DFT results

Compound & Symmetry & Case & Theory & Remark & Segregation energy per Ni atom from the bulk to the relaxed fracture surface (negative for an embrittler) [eV] & Relative change in relaxed cleavage energy compared with the pristine crystal [%] \\
\hline
Rh (elemental rhodium) & Fm-3m & brittle cleavage along a (111) sheet of Ni solutes occupying Rh lattice sites, 4.0 Ni atoms/nm² (1 per 4 primitive surface cells), charge-neutral supercell, cleaved between atomic layers 2.19 Å apart & RPBE on rescaled r2SCAN geometries & the same calculation in r2SCAN missed its lab check; may be of another magnetic state & -0.10 & -1.6 \\